DFT results

non-polar orthorhombic (Pbcn) Hf0.5Zr0.5O2 with Se on 3.12% of the anion sites (zero pressure, one Hf16Zr16O62Se2 SQS) was studied in r2SCAN+rVV10, where its effective coordination number of Se equals 3.8 and its mean bond length of Se equals 2.617 Å.